Computed values

With HSE06, we obtain for the hexagonal yttrium rhodium silicide Y2Rh3Si (10-10) surface (P6_3/mmc) (film thickness 9.5 Å) a DOS within ~0.2 eV of EF of 0.465 states/eV per atom.
With r²SCAN, we obtain for S replacing P in hexagonal HfZrAsP (P-6m2) (1 of 8 replaced) an a-axis lattice constant of 3.738 Å, a lattice constant c of 12.59 Å, an average of the 6 shortest interatomic distances from the doping site of 2.595 Å and a volumetric strain based on volume per atom of -0.248 %.
With SevenNet-l3i5 (machine-learned potential), we obtain for As replacing N (site 2 of 8) in trigonal indium gallium aluminum nitride In5Ga2AlN8 (P3m1) (1 of 24 replaced) a substitution energy E_sub of 1.77 eV.
With r²SCAN+SOC, we obtain for a neutral W vacancy in W2Mo5 (I4/mmm) (35-atom cell) a DOS within ~0.4 eV of EF of 0.544 states/eV per atom.
Calculations on the orthorhombic sodium carbide NaC (010) surface (Immm) (film thickness 13.5 Å) with HSE06 yield a mean nearest-neighbor separation of 1.907 Å, a film thickness (nucleus to nucleus) of 11.74 Å and a shortest nearest-neighbor distance of 1.250 Å.
Calculations on Ni replacing Pb in clausthalite (PbSe) (1 of 16 replaced) with PBEsol (remark: doubtful: the moment doesn't fit the electron count, so bands are partly filled on this k-mesh) yield a net spin magnetic moment per cell of 1.498 μ_B and a maximum spin magnetic moment on a single atom of 0.857 μ_B.
Calculations on Mg substituting for Al in purple plague (AuAl2) (Fm-3m) (1 in 32) with PBEsol (remark: doubtful) yield a DOS within ~0.4 eV of EF of 0.344 states/eV per atom.
Calculations on a (11-20)-oriented surface of hexagonal YZrCu2Ga2 intermetallic (P-6m2) (film thickness 4.2 Å) with vdW-DF2 yield a DOS within ~0.2 eV of EF of 1.271 states/eV per atom.
Calculations on the (010) surface of Sr3Pd2Sn3 (C2/m) (7.0 Å film) with r²SCAN yield a DOS within ~0.2 eV of EF of 0.595 states/eV per atom.
Calculations on orthorhombic potassium scandium ruthenium oxide KScRu2O6 (Imm2) with PBEsol (remark: doubtful) yield a bulk modulus B0 of 194 GPa.
With r²SCAN, we obtain for Ni substituting for Ag in stannite Ag2CdGeSe4 (I-42m) (1 in 10) a net spin magnetic moment per cell of 1.074 μ_B and a maximum spin magnetic moment on a single atom of 0.916 μ_B.
Calculations on the neutral Sr vacancy (11-fold site) in hexagonal Sr6PtBi2 intermetallic (P-62m) (27-atom cell, μi = μi(pure element)) with r²SCAN+SOC (remark: doubtful: it includes the strain energy of another functional's geometry) yield an energy of formation of 1.00 eV.
With r²SCAN, we obtain for tetragonal Y5CuGa4 intermetallic (P4/mmm) an enthalpy of formation of -0.58 eV/atom.
With AM05, we obtain for the neutral Mg vacancy (next to 3 Ga and 6 Mg) in triclinic BaMg3Ga2 intermetallic (P-1) (36-atom cell, μi = μi(pure element)) (remark: doubtful: it includes the strain energy of another functional's geometry) an energy of formation of 1.34 eV.
With r²SCAN, we obtain for Zn replacing Sc in thortveitite (Sc2Si2O7) (1 of 6 replaced) a net spin magnetic moment per cell of 1 μ_B and a maximum spin magnetic moment on a single atom of 0.158 μ_B.
With SevenNet-0 (machine-learned potential), we obtain for cubic Cr12CoRu3 intermetallic (Fm-3) a speed of sound (shear waves, polycrystal) of 2.514 km/s and a θD from elastic constants of 368.2 K.
Calculations on a neutral N vacancy (site 2 of 4) in CaP2N4 (Cc) (28-atom cell, from the pure elements) with PBEsol yield an energy of formation of 3.18 eV.
Calculations on hexagonal ordered Ba0.5Ca0.5O (P-6m2) with SevenNet-0 (machine-learned potential) yield an atomic volume of 17.9 Å³/atom.
Calculations on TiVRuSn (F-43m) with PBEsol yield an enthalpy of formation of -0.34 eV/atom.
Calculations on Ca substituting for Ti (6-fold site) in TiO (P-62m) (1 in 18) with r²SCAN yield an a-axis lattice constant of 5.019 Å, a lattice constant c of 2.883 Å, an average of the 6 shortest interatomic distances from the doping site of 2.219 Å and a volumetric strain based on volume per atom of 2.182 %.
Calculations on a (100)-oriented surface of tetragonal CoPtPdNi intermetallic (I-4m2) (film thickness 3.8 Å) with vdW-DF-cx yield a workfunction of 4.99 eV.
Calculations on Cd replacing Pd in A15 V3Pd (Pm-3n) (1 of 8 replaced) with r²SCAN yield a DOS within ~0.4 eV of EF of 1.242 states/eV per atom.
With r²SCAN, we obtain for a (101)-oriented surface of tetragonal FeSn4 intermetallic (P4/mcc) (film thickness 6.4 Å) (remark: doubtful) a workfunction of 4.21 eV.
Calculations on a (100) film of BaPdInSn2 (about 10 Å thick (on the ordered crystal's own axes), with Ga for the outermost In) with PBEsol yield a workfunction of 3.65 eV.